[PBE] MnHfO3 [R3c, No. 161], -0.75% biaxial strain in the (0001) plane (remark: doubtful): effective mass of electrons = 2.03 m₀
[r2SCAN+D3(BJ)] beta-germanium(IV) nitride [P6_3/m, No. 176], +2% biaxial strain in the (0001) plane: effective mass of electrons = 0.24 m₀
[GLLB-SC] Ca6N2PAs [P4/mmm, No. 123]: effective mass of electrons = 0.35 m₀
[LDA] KVSO6 [P2_12_12_1, No. 19], +5.4% shear strain between [100] and [010]: effective mass of electrons = 1.84 m₀
[r2SCAN] BaSrHfTiO6 [Cm, No. 8], +2% uniaxial strain along [001], other dimensions held: effective mass of electrons = 0.73 m₀
[PBE] MgZn7O8 [Pm, No. 6], -1.6% uniaxial strain along [010]: effective mass of electrons = 0.17 m₀
[r2SCAN] CdZnSn2O6 [R3, No. 146], on the lattice of CdZnGe2O6: effective mass of electrons = 0.26 m₀
[PBE] Pb2P2O7 [P21/c], +4.5% biaxial strain in the (001) plane: effective mass of electrons = 0.90 m₀
[PBE] CdInAlO4 [R3m], +4.5% shear strain between [11-20] and [0001]: effective mass of electrons = 0.21 m₀
[PBEsol] PbSi3C4 [Pmm2, No. 25]: effective mass of electrons = 0.30 m₀
[r2SCAN] Ge4S2TeSe [Pm, No. 6]: effective mass of electrons = 0.27 m₀
[PBE] lanthanum orthoniobate [P-4m2, No. 115] (remark: doubtful): effective mass of electrons = 0.68 m₀